Computed values

| compound | theory | result |
|---|---|---|
| C in a 10 nm thick Ga₂₁In₁₅N₃₆ layer | VASP (HSE06 on PBE+U geometries) | transition level referenced to the VBM 0.7872 eV; log10 of the Shockley–Read–Hall lifetime -6.49 s; log₁₀ η_int at 10 A/cm² 1.84 % |
| Ca in a 6 nm thick Ga₁₉In₁₇N₃₆ layer | HSE06 with charge correction, with the valence edge from PBE+U shifted to HSE06 | transition level referenced to the VBM 0.5151 eV |
| C in GaN | VASP (PBE+U) | transition level referenced to the VBM 0.8810 eV; DLTS T_max 402 K; PL emission energy 2.05 eV; radiative electron capture rate constant 0.485 10⁻¹³ cm³/s |
| Sr in a 10 nm thick Ga₁₈In₁₈N₃₆ layer | HSE06 with charge correction | transition level referenced to the VBM 0.8215 eV |
| Al₁₀Ga₂₆N₃₆:Ba | VASP (PBE) | transition level referenced to the VBM 0.9783 eV; log10(c_p) -13.6 cm³/s; DLTS T_max 679 K; radiative electron capture rate constant 0.572 10⁻¹³ cm³/s |
| Al₈Ga₂₈N₃₆:Sb | VASP (PBE+U) | transition level referenced to the VBM 0.9461 eV; energy barrier for hole capture 0.360 eV; log10(c_p) -10.3 cm³/s; DLTS T_max 552 K |
| Al₁₂Ga₂₄N₃₆:Ba | HSE06 with charge correction, and PBE+U band edges corrected to HSE06 | transition level referenced to the VBM 1.457 eV |
| Be in a 25 nm thick Ga₂₂In₁₄N₃₆ layer | VASP (PBE+U) | transition level referenced to the VBM 0.7638 eV; log10 of the Shockley–Read–Hall lifetime -8.42 s; log₁₀ η_int at 10 A/cm² -1.59 % |
| Ga₃₂In₄N₃₆:Ba | VASP (PBE+U) | transition level referenced to the VBM 1.127 eV; energy barrier for hole capture 0.242 eV; log10(c_p) -8.28 cm³/s; radiative electron capture rate constant 0.0456 10⁻¹³ cm³/s |
| 4-nm-thick Ga₂₄In₁₂N₃₆ containing Li–O pairs | HSE06 with charge correction, with the valence edge from PBE+U shifted to HSE06 | transition level referenced to the VBM 0.6968 eV |
| C–Si complex in Al₂₆Ga₁₀N₃₆ | HSE06 with charge correction, and PBE+U band edges corrected to HSE06 | transition level referenced to the VBM 0.7737 eV |
| Ba in a 30 nm thick Ga₂₅In₁₁N₃₆ layer | VASP (PBE+U) | transition level referenced to the VBM 0.9954 eV; electron capture barrier height 0.323 eV; log10 of the Shockley–Read–Hall lifetime -6.06 s; η_int at 1000 A/cm² 63.5 % |
| Ca–P in 10 nm of Ga25In11N36 | VASP (PBE) | transition level referenced to the VBM 0.5855 eV; log10 of the Shockley–Read–Hall lifetime -4.70 s; η_int at 1000 A/cm² 53.2 % |